First-principles data

1. gas-phase reaction AlMeCl2(thf) → AlMeCl2 + THF, thf: tetrahydrofuran: a collision-limit estimate on CCSD(T)//PBE0-D3(BJ) (remark: not checked against measurements) log₁₀ of the upper-bound high-pressure-limit rate coefficient in s⁻¹ at 200 °C 4.5, log₁₀ of the upper-bound high-pressure-limit rate coefficient in s⁻¹ at 300 °C 7.0, log₁₀ of the upper-bound high-pressure-limit rate coefficient in s⁻¹ at 400 °C 8.8
2. gas-phase reaction [Sc(SiH3)3]2 → 2 Sc(SiH3)3: a collision-limit estimate on CCSD(T)//PBE0-D3(BJ) (remark: not checked against measurements) log₁₀ of the upper-bound high-pressure-limit rate coefficient in s⁻¹ at 200 °C -18.3, log₁₀ of the upper-bound high-pressure-limit rate coefficient in s⁻¹ at 300 °C -11.3, log₁₀ of the upper-bound high-pressure-limit rate coefficient in s⁻¹ at 400 °C -6.5
3. gas-phase reaction Cu(acac)(NCMe) → Cu(acac) + MeCN, NCMe: acetonitrile, acac: acetylacetonato: a collision-limit estimate on r2SCAN-D4//PBE0-D3(BJ) (remark: not checked against measurements) log₁₀ of the upper-bound high-pressure-limit rate coefficient in s⁻¹ at 200 °C 0.6
4. gas-phase reaction Cr(CO)5(NH3) → Cr(CO)4(NH3) + CO: a collision-limit estimate on ωB97M-V//PBE0-D3(BJ) (remark: not checked against measurements) log₁₀ of the upper-bound high-pressure-limit rate coefficient in s⁻¹ at 200 °C 3.3, log₁₀ of the upper-bound high-pressure-limit rate coefficient in s⁻¹ at 300 °C 6.0, log₁₀ of the upper-bound high-pressure-limit rate coefficient in s⁻¹ at 400 °C 7.8
5. gas-phase reaction Cu(NEt2) → Cu + NEt2: a collision-limit estimate on CCSD(T)//PBE0-D3(BJ) (remark: not checked against measurements; the program warned about an electronic state) log₁₀ of the upper-bound high-pressure-limit rate coefficient in s⁻¹ at 200 °C -7.6, log₁₀ of the upper-bound high-pressure-limit rate coefficient in s⁻¹ at 300 °C -3.5, log₁₀ of the upper-bound high-pressure-limit rate coefficient in s⁻¹ at 400 °C -0.5
6. the gas-phase reaction [InMe2(OtBu)]2 → 2 InMe2(OtBu): a collision-limit estimate on ωB97M-V//PBE0-D3(BJ) (remark: not checked against measurements) log₁₀ of the upper-bound high-pressure-limit rate coefficient in s⁻¹ at 200 °C -4.2, log₁₀ of the upper-bound high-pressure-limit rate coefficient in s⁻¹ at 300 °C 0.0, log₁₀ of the upper-bound high-pressure-limit rate coefficient in s⁻¹ at 400 °C 3.0
7. gas-phase reaction In(NMe2)(OiPr)2 → In(NMe2)(OiPr) + OiPr: a collision-limit estimate on r2SCAN-D4//PBE0-D3(BJ) (remark: not checked against measurements) log₁₀ of the upper-bound high-pressure-limit rate coefficient in s⁻¹ at 400 °C 0.1
8. the gas-phase reaction [AlMe2(SMe)]2 → 2 AlMe2(SMe): a collision-limit estimate on ωB97M-V//PBE0-D3(BJ) (remark: not checked against measurements) log₁₀ of the upper-bound high-pressure-limit rate coefficient in s⁻¹ at 200 °C 1.5, log₁₀ of the upper-bound high-pressure-limit rate coefficient in s⁻¹ at 300 °C 4.8, log₁₀ of the upper-bound high-pressure-limit rate coefficient in s⁻¹ at 400 °C 7.0
9. gas-phase reaction Hf(OMe)3(OEt) → Hf(OMe)3 + OEt: a collision-limit estimate on CCSD(T)//PBE0-D3(BJ) (remark: not checked against measurements) log₁₀ of the upper-bound high-pressure-limit rate coefficient in s⁻¹ at 200 °C -35.1, log₁₀ of the upper-bound high-pressure-limit rate coefficient in s⁻¹ at 300 °C -25.4, log₁₀ of the upper-bound high-pressure-limit rate coefficient in s⁻¹ at 400 °C -18.5
10. gas-phase reaction [Ga(CF3)3]2 → 2 Ga(CF3)3: a collision-limit estimate on r2SCAN-D4//PBE0-D3(BJ) (remark: not checked against measurements) log₁₀ of the upper-bound high-pressure-limit rate coefficient in s⁻¹ at 200 °C 9.2, log₁₀ of the upper-bound high-pressure-limit rate coefficient in s⁻¹ at 300 °C 10.9, log₁₀ of the upper-bound high-pressure-limit rate coefficient in s⁻¹ at 400 °C 12.2
11. gas-phase reaction InMe2(SiH3) → InMe(SiH3) + Me: a collision-limit estimate on CCSD(T)//PBE0-D3(BJ) (remark: not checked against measurements) log₁₀ of the upper-bound high-pressure-limit rate coefficient in s⁻¹ at 200 °C -10.8, log₁₀ of the upper-bound high-pressure-limit rate coefficient in s⁻¹ at 300 °C -5.8, log₁₀ of the upper-bound high-pressure-limit rate coefficient in s⁻¹ at 400 °C -2.2
12. gas-phase reaction Hf(nPr)(OMe)3 → Hf(OMe)3 + nPr: a collision-limit estimate on PBE0-D3(BJ) (remark: not checked against measurements) log₁₀ of the upper-bound high-pressure-limit rate coefficient in s⁻¹ at 200 °C -11.6, log₁₀ of the upper-bound high-pressure-limit rate coefficient in s⁻¹ at 300 °C -6.0, log₁₀ of the upper-bound high-pressure-limit rate coefficient in s⁻¹ at 400 °C -2.0
13. gas-phase reaction Hf(NEt2)(OMe)3 → Hf(OMe)3 + NEt2: a collision-limit estimate on ωB97M-V//PBE0-D3(BJ) (remark: not checked against measurements) log₁₀ of the upper-bound high-pressure-limit rate coefficient in s⁻¹ at 200 °C -21.0, log₁₀ of the upper-bound high-pressure-limit rate coefficient in s⁻¹ at 300 °C -13.8, log₁₀ of the upper-bound high-pressure-limit rate coefficient in s⁻¹ at 400 °C -8.7
14. the gas-phase reaction Ca(C5Me5)2 → Ca(C5Me5) + C5Me5: a collision-limit estimate on PBE0-D3(BJ) (remark: not checked against measurements) log₁₀ of the upper-bound high-pressure-limit rate coefficient in s⁻¹ at 200 °C -18.2, log₁₀ of the upper-bound high-pressure-limit rate coefficient in s⁻¹ at 300 °C -11.7, log₁₀ of the upper-bound high-pressure-limit rate coefficient in s⁻¹ at 400 °C -7.1
15. gas-phase reaction V(iPr)4 → V(iPr)3 + iPr: a collision-limit estimate on r2SCAN-D4//PBE0-D3(BJ) (remark: not checked against measurements) log₁₀ of the upper-bound high-pressure-limit rate coefficient in s⁻¹ at 200 °C 0.3
16. gas-phase reaction Rh(Me-amd)(C2H4)2 → Rh(C2H4)2 + Me-amd, Me-amd: N,N'-dimethylacetamidinato: a collision-limit estimate on ωB97M-V//PBE0-D3(BJ) (remark: not checked against measurements; unsure, as CCSD(T) disagrees) log₁₀ of the upper-bound high-pressure-limit rate coefficient in s⁻¹ at 200 °C -13.6
17. the gas-phase reaction Ti(NEt2)(OMe)3 → Ti(OMe)3 + NEt2: a collision-limit estimate on CCSD(T)//PBE0-D3(BJ) (remark: not checked against measurements) log₁₀ of the upper-bound high-pressure-limit rate coefficient in s⁻¹ at 200 °C -13.2, log₁₀ of the upper-bound high-pressure-limit rate coefficient in s⁻¹ at 300 °C -7.3, log₁₀ of the upper-bound high-pressure-limit rate coefficient in s⁻¹ at 400 °C -3.2
18. gas-phase reaction AlMeCl2(PMe3) → AlMeCl2 + PMe3: a collision-limit estimate on r2SCAN-D4//PBE0-D3(BJ) (remark: not checked against measurements) log₁₀ of the upper-bound high-pressure-limit rate coefficient in s⁻¹ at 200 °C 4.2, log₁₀ of the upper-bound high-pressure-limit rate coefficient in s⁻¹ at 300 °C 6.7, log₁₀ of the upper-bound high-pressure-limit rate coefficient in s⁻¹ at 400 °C 8.5
19. gas-phase reaction WOCl4(NH3) → WOCl4 + NH3: a collision-limit estimate on CCSD(T)//PBE0-D3(BJ) (remark: not checked against measurements) log₁₀ of the upper-bound high-pressure-limit rate coefficient in s⁻¹ at 200 °C 6.7, log₁₀ of the upper-bound high-pressure-limit rate coefficient in s⁻¹ at 300 °C 8.5, log₁₀ of the upper-bound high-pressure-limit rate coefficient in s⁻¹ at 400 °C 9.7
20. gas-phase reaction WMeF5 → WF5 + Me: a collision-limit estimate on r2SCAN-D4//PBE0-D3(BJ) (remark: not checked against measurements) log₁₀ of the upper-bound high-pressure-limit rate coefficient in s⁻¹ at 300 °C -0.2, log₁₀ of the upper-bound high-pressure-limit rate coefficient in s⁻¹ at 400 °C 2.5
21. gas-phase reaction SiH3(OAc) → SiH3 + OAc: a collision-limit estimate on CCSD(T)//PBE0-D3(BJ) (remark: not checked against measurements; the program warned about an electronic state) log₁₀ of the upper-bound high-pressure-limit rate coefficient in s⁻¹ at 200 °C -34.1, log₁₀ of the upper-bound high-pressure-limit rate coefficient in s⁻¹ at 300 °C -25.0, log₁₀ of the upper-bound high-pressure-limit rate coefficient in s⁻¹ at 400 °C -18.5
22. gas-phase reaction SnCp2 → SnCp + Cp: a collision-limit estimate on r2SCAN-D4//PBE0-D3(BJ) (remark: not checked against measurements) log₁₀ of the upper-bound high-pressure-limit rate coefficient in s⁻¹ at 200 °C -8.9, log₁₀ of the upper-bound high-pressure-limit rate coefficient in s⁻¹ at 300 °C -3.9, log₁₀ of the upper-bound high-pressure-limit rate coefficient in s⁻¹ at 400 °C -0.4
23. gas-phase reaction ZrCpCl3 → ZrCpCl2 + Cl: a collision-limit estimate on PBE0-D3(BJ) (remark: not checked against measurements) log₁₀ of the upper-bound high-pressure-limit rate coefficient in s⁻¹ at 200 °C -33.4, log₁₀ of the upper-bound high-pressure-limit rate coefficient in s⁻¹ at 300 °C -24.7, log₁₀ of the upper-bound high-pressure-limit rate coefficient in s⁻¹ at 400 °C -18.5
24. gas-phase reaction Cr(Me-amd)3 → Cr(Me-amd)2 + Me-amd, Me-amd: N,N'-dimethylacetamidinato: a collision-limit estimate on PBE0-D3(BJ) (remark: not checked against measurements) log₁₀ of the upper-bound high-pressure-limit rate coefficient in s⁻¹ at 200 °C -9.0, log₁₀ of the upper-bound high-pressure-limit rate coefficient in s⁻¹ at 300 °C -3.9, log₁₀ of the upper-bound high-pressure-limit rate coefficient in s⁻¹ at 400 °C -0.4
25. the gas-phase reaction Hf(NH2)(OMe)3 → Hf(OMe)3 + NH2: a collision-limit estimate on ωB97M-V//PBE0-D3(BJ) (remark: not checked against measurements) log₁₀ of the upper-bound high-pressure-limit rate coefficient in s⁻¹ at 200 °C -29.3, log₁₀ of the upper-bound high-pressure-limit rate coefficient in s⁻¹ at 300 °C -21.0, log₁₀ of the upper-bound high-pressure-limit rate coefficient in s⁻¹ at 400 °C -15.1
26. gas-phase reaction Mn(CO)4 → Mn(CO)3 + CO: a collision-limit estimate on CCSD(T)//PBE0-D3(BJ) (remark: not checked against measurements; a ground state's spin is unsure; a large T1 diagnostic; the program warned about an electronic state) log₁₀ of the upper-bound high-pressure-limit rate coefficient in s⁻¹ at 200 °C -75.4, log₁₀ of the upper-bound high-pressure-limit rate coefficient in s⁻¹ at 300 °C -58.9, log₁₀ of the upper-bound high-pressure-limit rate coefficient in s⁻¹ at 400 °C -47.2
27. gas-phase reaction MgCp(OtBu) → MgCp + OtBu: a collision-limit estimate on CCSD(T)//PBE0-D3(BJ) (remark: not checked against measurements) log₁₀ of the upper-bound high-pressure-limit rate coefficient in s⁻¹ at 200 °C -27.7, log₁₀ of the upper-bound high-pressure-limit rate coefficient in s⁻¹ at 300 °C -19.7, log₁₀ of the upper-bound high-pressure-limit rate coefficient in s⁻¹ at 400 °C -14.0
28. gas-phase reaction AlH3(py) → AlH3 + pyridine, py: pyridine: a collision-limit estimate on ωB97M(2)//PBE0-D3(BJ) (remark: not checked against measurements) log₁₀ of the upper-bound high-pressure-limit rate coefficient in s⁻¹ at 200 °C 3.3, log₁₀ of the upper-bound high-pressure-limit rate coefficient in s⁻¹ at 300 °C 5.7, log₁₀ of the upper-bound high-pressure-limit rate coefficient in s⁻¹ at 400 °C 7.4
29. the gas-phase reaction TiCpCl3 → TiCpCl2 + Cl: a collision-limit estimate on ωB97M(2)//PBE0-D3(BJ) (remark: not checked against measurements) log₁₀ of the upper-bound high-pressure-limit rate coefficient in s⁻¹ at 200 °C -22.5, log₁₀ of the upper-bound high-pressure-limit rate coefficient in s⁻¹ at 300 °C -15.7, log₁₀ of the upper-bound high-pressure-limit rate coefficient in s⁻¹ at 400 °C -10.8
30. gas-phase reaction LaCp2(SH) → LaCp2 + SH: a collision-limit estimate on ωB97M-V//PBE0-D3(BJ) (remark: not checked against measurements) log₁₀ of the upper-bound high-pressure-limit rate coefficient in s⁻¹ at 200 °C -27.0, log₁₀ of the upper-bound high-pressure-limit rate coefficient in s⁻¹ at 300 °C -19.2, log₁₀ of the upper-bound high-pressure-limit rate coefficient in s⁻¹ at 400 °C -13.7
31. the gas-phase reaction InCl3(py) → InCl3 + pyridine, py: pyridine: a collision-limit estimate on ωB97M(2)//PBE0-D3(BJ) (remark: not checked against measurements) log₁₀ of the upper-bound high-pressure-limit rate coefficient in s⁻¹ at 200 °C 2.7
32. gas-phase reaction LaCp2Br → LaCp2 + Br: a collision-limit estimate on CCSD(T)//PBE0-D3(BJ) (remark: not checked against measurements; a large T1 diagnostic) log₁₀ of the upper-bound high-pressure-limit rate coefficient in s⁻¹ at 200 °C -35.2, log₁₀ of the upper-bound high-pressure-limit rate coefficient in s⁻¹ at 300 °C -26.1, log₁₀ of the upper-bound high-pressure-limit rate coefficient in s⁻¹ at 400 °C -19.7